Calculated properties

Crystal; Method; Heat of formation [eV/atom]
AlB2-type HoB2; r2SCAN; -0.68